Computed values

Compound; Space group; System; Functional; Remark; Result
hafnium orthosilicate; #141; Ge dopant on a Hf site, overall spin moment 1 μB when the defect charge is -1, 0 μB when it is -2; r2SCAN; one charge is never the lowest (negative U); "mass-weighted displacement ΔQ between the charge states (-1/-2) 3.07 amu^½ Å; largest displacement of an atom between the charge states (-1/-2) 0.23 Å"
sphalerite-structure GaN:(Mg,W) with 12.5 at.% Mg and 4.17 at.% W relative to all cations; -; cell and ions relaxed to zero stress, single Ga40Mg6W2N48 SQS cell; r²SCAN+rVV10; -; "mean Bader charge of Ga 1.64 e; mean Bader charge of Mg 1.69 e; mean Bader charge of W 2.47 e; mean Bader charge of N -1.68 e"
OH-terminated amorphous SiO2 (4.1 OH nm⁻²); -; band of the O-H stretch of weakly hydrogen-bonded OH bonded to Si (one mode per cell) at the reacting site after the step O-H* + SiH3(NiPr2) → O-SiH3* + HNiPr2, 1.5 nm² surface cell; PBEsol; "one small patch, and a learned potential made the glass; the product may have lower forms"; mean length of the stretching bonds 0.979 Å
amorphous In-Ga-Zn oxide (In:Ga:Zn = 1:3:6); -; "Ga atom (bonded to 4 O; 3.44 Å from the defect) at an O vacancy (charge 0; the missing O was bonded to 1 Ga and 3 Zn; nearest metals Ga at 1.6 Å, Zn at 1.6 Å, Zn at 2.1 Å, Zn at 2.4 Å and Ga at 3.4 Å)"; r2SCAN; "not checked against measurements; a learned potential made the glass; with the core hole its sign may differ"; "initial-state Ga 1s binding-energy shift (relative to its element's mean in the defect-free film) -0.08 eV; initial-state Ga 1s binding-energy shift (relative to the same atom without the defect) 0.00 eV"
the reaction HBr* → Br* + H* on Si-terminated NbSi2(10-12) precovered with 6.5 Br per nm²; -; 1.53 nm² cell; harmonic transition-state theory on rev-vdW-DF2; "this method missed its lab check on clean surfaces' barriers; the surface itself rearranges"; "log10 of the forward rate constant in s⁻¹ (200 °C) 5.8; log10 of the forward rate constant in s⁻¹ (300 °C) 6.9; log10 of the forward rate constant in s⁻¹ (400 °C) 7.7; log10 of the backward rate constant in s⁻¹ (300 °C, per site at unit coverages) 2.7; log10 of the reaction probability per collision from the gas (300 °C, if the layer doesn't block it) -5.4"
pristine Ru(0001) slab; -; band of the symmetric N-C stretch of CH3 bonded to N (one mode per cell) at the reacting site after the step SiMe3* → SiMe2* + Me* (earlier: SiMe3(NMe2) dissociates at its bond to NMe2), 1.0 nm² surface cell; r²SCAN+rVV10; "such values missed their lab check in r2SCAN+rVV10; the product may have lower forms"; "harmonic wavenumber 925 cm-1; harmonic wavenumber with D in place of H 807 cm-1"
Cu; Fm-3m; randomly placed Pd atoms on Cu sites, 5.8 per 100 lattice sites; PBEsol; -; density of states at the Fermi level 0.30 states/(eV atom)
ZnSe (space group F-43m) doped with 6.9×10²⁰ cm⁻³ Ga occupying 3.12% of the Zn sublattice; -; periodically repeated neutral dopants, lattice constants fixed at the undoped r2SCAN values, no SOC; TASK on r²SCAN geometries; "not checked against measurements; its carriers are neither clearly free nor bound"; "magnetic moment per dopant 1 μB; magnetic moment on Ga 0.36 μB; magnetic moment on Ga's neighbors 0.31 μB"
gaseous PdF(hfac); -; name: fluoro(hexafluoroacetylacetonato)palladium; B2GP-PLYP-D3(BJ)//ωB97X-D3(BJ); not checked against measurements; "vertical electron affinity 2.80 eV; adiabatic electron affinity 3.34 eV; anion vertical detachment energy 4.33 eV"
N2H4 on C6H6/Mo(321) at a precoverage of 1.2 C6H6/nm²; -; supercell area of 1.67 nm²; r²SCAN+rVV10//rev-vdW-DF2; the same calculation in rev-vdW-DF2 missed its lab check on clean surfaces; adsorption energy (negative if bound) -1.88 eV
alpha-silicon nitride; -; Y dopant on a Si site, at the 6c position, 4 × N at ⟨d⟩ = 1.74 Å; DD-RSH-CAM; "the carriers may be the host's own; a charge may not be stable; this method missed its lab check"; "transition level above valence band (-1/-3) 6.44 eV; transition level below conduction band (-1/-3) 0.82 eV"
pristine Rh(111) slab; -; band of the symmetric N-H stretch of NH2 bonded to two Rh (2 modes per cell) at the reacting site after the step N2H4 → NH2* + NH2* (N2H4 dissociates at its N-N bond), 1.0 nm² surface cell; r²SCAN+rVV10; the product may have lower forms; "mean length of the stretching bonds 1.017 Å; Cartesian force constant between the bond's two atoms (along the bond) 39.6 eV/Å²"
previously adsorbate-free (110) face of GaAs loaded with 4.4 HCl per square nanometer; -; removal of one surface atom as GaCl3(g), 1.35 nm² supercell; rev-vdW-DF2//r²SCAN+rVV10; "not checked against measurements; an upper bound"; removal energy (at the easiest site found, with any ligands taken from the surface) 3.11 eV
indium(III) phosphide; #216; As on P's site at the P core of the 90° Shockley partial, Burgers vector 1/6⟨112⟩, line along ⟨110⟩, glide plane (111), core structure: glide set, with the double-period reconstruction, one defect per 16.7 Å of line; r2SCAN; this method missed its lab check in Si; binding energy to the dislocation (positive if they attract, charge 0) 0.10 eV
germanium; #227; Ag on Ge's site at the 30° Shockley partial, Burgers vector 1/6⟨112⟩, line along ⟨110⟩, glide plane (111), core structure: glide set, with its core atoms paired along the line, one defect per 16.1 Å of line; HSE06 on r²SCAN geometries; "not checked against measurements; an electronic state is unsure"; "most stable charge state (at the core, Fermi level at mid-gap) -1 e; most stable charge state (in the bulk, Fermi level at mid-gap) -1 e; transition level above the bulk valence band (+1/0, in the bulk) 0.10 eV; transition level above the bulk valence band (0/-1, in the bulk) 0.21 eV; transition level above the bulk valence band (-1/-2, in the bulk) 0.53 eV; transition level above the bulk valence band (-2/-3, in the bulk) 0.71 eV"
amorphous In2O3; -; "O atom (bonded to 3 In; 3.00 Å from the defect) at an O vacancy holding two H (charge 0; as two H on metals; the missing O was bonded to 4 In; nearest metals In at 2.1 Å, In at 2.2 Å, In at 2.4 Å, In at 2.9 Å and In at 3.9 Å)"; r2SCAN; "such values missed their lab check; a learned potential made the glass"; "quadrupole coupling C_Q of ¹⁷O 3.86 MHz; field-gradient asymmetry η 0.50"
amorphous 10:1:1 indium-gallium-zinc oxide; -; "In atom (neighbours O at 2.15, 2.18, 2.20 and 2.33 Å; H at 1.74 Å; nearest metal Zn at 3.33 Å; 1.74 Å from the defect) at interstitial H (charge -1; as H on metal; nearest metals In at 1.7 Å, Zn at 2.2 Å, Ga at 3.0 Å, In at 3.1 Å and In at 3.5 Å)"; r²SCAN ΔSCF; "not checked against measurements; a learned potential made the glass; usually not the lowest form at this charge; includes a lasting rearrangement of the glass; without the cell's charged background, about 0.2 eV higher per unit of positive charge"; core-level In 3d binding-energy shift (relative to its element's mean in the defect-free film) 0.33 eV
reaction of SiF3CH3 with HF to form SiF4 and CH4 in the gas phase; -; -; transition-state theory with Eckart tunneling on PBE0-D3(BJ)//ωB97X-D3(BJ); the same calculation in ωB97M-V missed its lab check on rates; "log10 of the rate constant in cm³ molecule⁻¹ s⁻¹ (100 °C, high-pressure limit) -33.0; log10 of the rate constant in cm³ molecule⁻¹ s⁻¹ (200 °C, high-pressure limit) -28.9; log10 of the rate constant in cm³ molecule⁻¹ s⁻¹ (300 °C, high-pressure limit) -26.2; log10 of the rate constant in cm³ molecule⁻¹ s⁻¹ (400 °C, high-pressure limit) -24.2"
carbon; #227; substitutional Ni atom, charge -1, spin 3/2, about Td symmetry, nucleus: C with 3 C at 1.50 Å and 1 Ni at 1.77 Å, 1.77 Å from the atom with the most spin, mean of 4 alike; HSE06; -; "principal ¹³C hyperfine value (smallest in size) 3.98 MHz; principal ¹³C hyperfine value (middle in size) 3.98 MHz; principal ¹³C hyperfine value (largest in size) 35.4 MHz; core-polarization part of the isotropic ¹³C hyperfine coupling -11.7 MHz"
antiferrodistortive STO; -; Mo dopant on a Ti site, charge -1, spin 3/2, about C4h symmetry, nucleus: Ti with 6 O at 1.88 to 1.99 Å, 3.9 Å from the atom with the most spin, mean of 6 alike; r²SCAN on HSE06 geometries; "hardly checked against measurements for such a metal; some of the distortion may be the host's own; the orbital term is left out, and may be large; in a test radical the isotropic part was over 25% off the all-electron value"; axial ⁴⁷Ti hyperfine coupling b (A∥ = a + 2b) -0.28 MHz
t-HfO2 (101) slab in vacuum (P42/nmc, 8 cation layers); -; both surfaces with 4 × (2 F in place of one O) per 45 Å² cell each, indexed to a 3.6 Å × 3.6 Å × 5.2 Å cell; r²SCAN+rVV10; "not checked against measurements; it may have no barrier to the lower form; only metastable"; change from the bulk in the spacing between cation layers 7 and 8 (counted from the face with the higher vacuum level) 13.9 %
amorphous In-Ga-Zn oxide (In:Ga:Zn = 3:1:1); -; H on metal at interstitial H (charge -1); r2SCAN; "such values missed their lab check, which had only other elements; a learned potential made the glass; some sites aren't minima in HSE06; some sites include a lasting rearrangement of the glass; most sites probably have a lower form"; size of the quadrupole coupling C_Q of ²H (mean over the 8 sites where it's bonded to 1 In and 1 Zn) 0.058 MHz
C-type scandia; -; Mg-N pair (Mg(Sc)–N(O)), charge +3, C1 symmetry, atom: the defect's N, with 2 O and 3 Sc as neighbours; r2SCAN; -; "single-atom (Einstein) wavenumber (stiffest axis, with all other atoms held) 914 cm-1; single-atom (Einstein) wavenumber (middle axis, with all other atoms held) 720 cm-1; single-atom (Einstein) wavenumber (softest axis, with all other atoms held) 240 cm-1"
reaction Al(N(CH3)2)2(Cp)* → Al(N(CH3)2)2* + (Cp)* on Al/Cu-terminated θ-CuAl2(101); -; -; r²SCAN+rVV10//rev-vdW-DF2; "this method puts whole depositions too far uphill; the surface itself rearranges"; reaction energy (each species adsorbed separately) -0.01 eV